Calculated properties

formula, space group, system, method, remark, result
cubic Pt3Bi2Se2, I213, "Pb_{Pt} defect, 1/12 substitution", GGA-PBEsol, -, substitution energy E_sub 1.42 eV
tetragonal Nb14VPt, P4/mmm, "Ti_{Nb} defect (site 1 of 5), 1/28 substitution", r²SCAN, -, substitution energy E_sub 0.05 eV
trirutile ZnTa2O6, -, "Ge_{Zn} defect, 1/4 substitution", HSE, -, unit cell dimension a 4.764 Å; lattice parameter c 9.278 Å; average nearest-neighbor distance at the 6-coordinate dopant site 2.216 Å; ΔV/V (per-atom volumes) 1.791 %
tetragonal K2TiSnO6, P4mm, "As_{Sn} defect, 1/4 substitution", r²SCAN, -, unit cell dimension a 3.693 Å; lattice parameter c 11.28 Å; average nearest-neighbor distance at the 5-coordinate dopant site 1.770 Å; ΔV/V (per-atom volumes) -2.520 %
monoclinic Y2RhSn(1 0 0) surface, P21/m, 11.6 Å thin film, SevenNet-0 (machine-learned potential), -, γ_surf 0.85 J/m²
anti-ReO3 Cu3N, -, "Sc_{Cu} defect, 1/24 substitution", LDA, "doubtful: the moment doesn't fit the electron count, so bands are partly filled on this k-mesh", net spin magnetization integrated over the cell 0.591 μ_B; max. atomic spin moment ms 0.129 μ_B
orthorhombic RbLiO(0 1 0) surface, Pnma, 8.7 Å thin film, LDA, -, theoretical energy gap 1.47 eV
tetragonal Ti2Ir9Co, P4/mmm, -, GGA-PBEsol, not the ground state, electronic density of states near the Fermi level (within about 0.4 eV) 0.858 states/eV per atom; spin polarisation of the electronic states near the Fermi level 0.58 %; max. atomic spin moment ms 1.412 μ_B
triclinic Ga7As5Sb2, P1, -, r²SCAN+D3(BJ)-ATM, -, theoretical largest energy gap near the Fermi level 0.533 eV; theoretical HOMO-LUMO energy gap ΔEHL 0.533 eV
rhombohedral RuGaF6, R-3, "neutral Li_{i} defect, 32-atom supercell", r²SCAN, -, net spin magnetization integrated over the cell 3 μ_B; max. atomic spin moment ms 0.553 μ_B
La3RhO7, Cmcm, -, r²SCAN, -, formation energy per atom -2.82 eV atom⁻¹
tetragonal CoPdNi2(1 1 0) surface, P4/mmm, 7.3 Å thin film, vdW-DF2, doubtful: it includes the strain energy of another functional's geometry, γ_surf 1.38 J/m²